Calculated properties

Ac2AsI2 [R-3m]; DFT-LDA; magnetic moment: 0.00 μB/atom
AlSnF5 [P2_1/c]; r2SCAN meta-GGA; theoretical band gap: 5.04 eV
RaNiO3 [R-3m]; r2SCAN meta-GGA; volume: 13.4 Å³/atom
In3GaBi4 [P-43m]; r2SCAN+rVV10; formation energy: 0.05 eV/atom
Fe4O5 [Cmcm]; r2SCAN+U; magnetic moment: 0.00 μB/atom
RbNaAl2Te4 [P4/mcc]; HSE06 hybrid DFT; theoretical band gap: 2.18 eV
CuPt2O4 [I4_1/a]; r2SCAN+U; largest atomic moment: 0.51 μB; magnetisation: 0.00 T; size of the spin polarisation at Fermi level: 48 %; lead of parallel spins over the best other order: 8 meV per magnetic atom
K3AgBa4Hf4Nb4O24 [P-43m], temperature: 300; Boltzmann equation in PET-MAD, on a structure that the potential relaxed and DFT didn't; share of the heat-carrying phonons' scattering that is by four-phonon collisions at 300 K by the Boltzmann equation in a learned potential: 9.6 %; free path beyond which half of the heat is carried at 300 K by the Boltzmann equation in a learned potential: 5.0 nm; lattice thermal conductivity along a at 300 K by the Boltzmann equation in a learned potential: 3.59 W/(m K); lattice thermal conductivity along b at 300 K by the Boltzmann equation in a learned potential: 3.59 W/(m K); lattice thermal conductivity along c at 300 K by the Boltzmann equation in a learned potential: 3.59 W/(m K)